[vdW-DF3-opt1] strontium lead telluride (SrPb₅Te₆) in P-31m (remark: doubtful: it includes the strain energy of another functional's geometry): formation energy referenced to the P63/mmc phases of SrTe and PbTe = 1.199 meV/atom